| Formula | Symmetry | Theory | Result | measured |
|---|---|---|---|---|
| 4H-Ag | P63/mmc, No. 194 | r2SCAN+rVV10 | crystal elongation from the Wulff construction 1; ECS flatness 1; percentage of total facet area from the dominant form in the equilibrium morphology 42 %; weighted surface energy of the Wulff shape 1.25 J m-2; 5 nm particle formation energy 0.170 eV per atom; particle sphericity from the Wulff construction 0.95 | Ag (Fm-3m): mean surface energy 1.12 J/m² (at the melting point) |
| CaAg2Cd10 | Fmmm, No. 69 | r2SCAN+rVV10 | crystal elongation from the Wulff construction 1.02; ECS flatness 1.04; percentage of total facet area from the dominant form in the equilibrium morphology 35 %; weighted surface energy of the Wulff shape 0.89 J m-2; 5 nm particle formation energy 0.021 eV per atom; particle sphericity from the Wulff construction 0.97 | - |
| Hf16Ta2CdGa4C12Bi4 | P-3m1, No. 164 | r2SCAN+rVV10 | crystal elongation from the Wulff construction 1; ECS flatness 10.02; percentage of total facet area from the dominant form in the equilibrium morphology 84 %; weighted surface energy of the Wulff shape 0.59 J m-2 | - |
| CsHf6Zr3N12 | P-31m | r2SCAN meta-GGA | crystal elongation from the Wulff construction 1; ECS flatness 6.25; percentage of total facet area from the dominant form in the equilibrium morphology 75 %; weighted surface energy of the Wulff shape 0.51 J m-2; 5 nm particle formation energy -1.535 eV per atom; particle sphericity from the Wulff construction 0.56 | - |